First-principles data

tetragonal YTeCl [P4/nmm]
functional: MS2
hole mass (harmonic mean over directions): 0.379 m_e

monoclinic PbGe$_{2}$Te$_{3}$ [Cm]
functional: rev-vdW-DF2
bulk modulus: 31 GPa

monoclinic Ga$_{4}$CaSr$_{5}$As$_{8}$ [C2]
functional: HISS
mean electron effective mass: 0.34 electron masses

monoclinic ZnGeO$_{3}$ [C2/m]
functional: r2SCAN
formation energy: -1.7 eV per atom

orthorhombic RbH$_{2}$I [Pmmn]
functional: r2SCAN+D3(BJ)
lowest optical phonon at the zone centre (negative if imaginary): -200.8 cm⁻¹

tetragonal In$_{4}$AgNi [P4/mmm]
functional: HSE06
remark: without LO-TO splitting
highest zone-center phonon frequency: 182 cm⁻¹

rhombohedral NbCsCl$_{6}$ [R$\bar{3}$m]
functional: r2SCAN
mean electronic relative permittivity: 3.115
long-wavelength refractive index (mean over directions): 1.765
birefringence (extraordinary less ordinary index): -0.025

Cd4S2TeSe [I-4m2]
functional: PBEsol
remark: doubtful: the cell and its end members may not have kept one structure
energy of mixing from Cd2SSe and Cd2STe in the I41/amd structure: 14.12 meV/atom